DFT results

Ir7Rh3 in C2/m, #12 | r2SCAN | formation enthalpy -0.01 eV atom⁻¹
C12H10CdN6O3 in P-1 | r2SCAN+rVV10 | formation enthalpy -0.20 eV atom⁻¹
Ru5Rh7 in Cmmm | r2SCAN | formation enthalpy 0.03 eV atom⁻¹
Sr6Lu2Al4O15 in C2 | r2SCAN | formation enthalpy -3.35 eV atom⁻¹